DFT results

## amorphous InGaZnO4 of low density (4.75 g/cm³), Zn atom (bonded to 4 O; 3.40 Å from the defect) at an O vacancy holding one H (charge -1; as H on metal; the missing O was bonded to 1 In and 3 Zn; nearest metals Zn at 1.7 Å, In at 2.0 Å, Zn at 2.3 Å, Zn at 3.1 Å and Zn at 3.2 Å)
HSE06 on r2SCAN geometries results
remark: such values missed their lab check; a learned potential made the glass; it may ionize in a larger cell; metals trap two of the electrons, and in HSE06 such forms are almost never as stable as charge +1
QCC C_Q for Zn-67: -21.3 MHz